DFT results

| crystal | symmetry | system | functional | remark | formation energy per atom [eV atom⁻¹] |
|---|---|---|---|---|---|
| NaPtTl2F6 | No. 139 | - | SOGGA | - | -1.67 |
| CoNiGa2 | No. 123 | 11% unlike-species pairs, P4/mmm ordering | r2SCAN | - | -0.27 |
| BaCaRh2O8 | No. 5 | - | r2SCAN | - | -1.42 |
| Mg2TeSO8 | No. 115 | - | SevenNet-l3i5 (machine-learned potential) | - | -1.63 |
| Rh2Al3 | No. 164 | - | LDA | doubtful: it includes the strain energy of another functional's geometry | -0.82 |
| Nb3Ni2AgAl15 | No. 8 | - | HSE06 | - | -0.16 |
| ScAu4As2 | No. 136 | - | r2SCAN | - | -0.16 |
| Ta4Mo3 | I4/mmm | - | r2SCAN-L | - | -0.17 |
| C32H34N2O2Se2 | No. 2 | - | PBEsol | doubtful: it includes the strain energy of another functional's geometry | -0.12 |
| TaTiP | No. 62 | - | WC | doubtful: it includes the strain energy of another functional's geometry | -1.01 |
| Y4CoRh5Sn4 | No. 6 | - | PBEsol | - | -0.76 |
| Rh4Ga3Ge | No. 146 | - | LDA | doubtful: it includes the strain energy of another functional's geometry | -0.62 |